* bare rutile SnO2(110), band of the skeletal bend at Sn bonded to six O (mixed with the Hf-O stretch of O bonded to Hf and three Sn; skeletal bend at Hf bonded to three Cl and three O; one mode per cell) at the reacting site after the step HfCl4 → HfCl3* + Cl*, 1.3 nm² cell: r²SCAN+rVV10 (remark: the product may have lower forms; less sure, as it couples to atoms that were held) band composition (share of the assigned motion) 33 %
* Si0.5Ge0.5(100) with each dimer bearing OH at its Si end and H at its Ge end, on alternating sides from dimer to dimer along the row, band of the Mo-O stretch of O bonded to Mo and Si (mixed with the Si-O stretch of O bonded to Mo and Si; one mode per cell) at the reacting site after the step O-H* + MoO2Cl2 → O-MoO2Cl* + HCl, slab model with a cell area of 1.2 nm²: r²SCAN+rVV10 (remark: not checked against measurements; one random arrangement of the alloy; the product may have lower forms) IR intensity per cell with the field normal to the surface 140 km/mol